compound	case	theory	remark	net areal density of Ir atoms added per cycle at 100 °C [atoms/nm²]	net areal density of Ir atoms added per cycle at 200 °C [atoms/nm²]	net areal density of Ir atoms added per cycle at 300 °C [atoms/nm²]	net areal density of Ir atoms added per cycle at 400 °C [atoms/nm²]
thermal ALD of Ir on Ir(111) using Ir(hfac)(CO)₂ followed by Zn(C₂H₅)₂	doses: 10 Pa for 2 s then 100 Pa for 10 s, with 5 s purges, hfac: hexafluoroacetylacetonate	a mean-field microkinetic model on RPBE//rev-vdW-DF2 (worse than guessing on published processes)	this model missed its lab check; the model has no sink for the precursor's carbon, so any that stays limits growth; no growth of Ir, with solid C favoured; that may be false, as this functional puts deposition too far uphill	0.00	0.00	0.00	0.00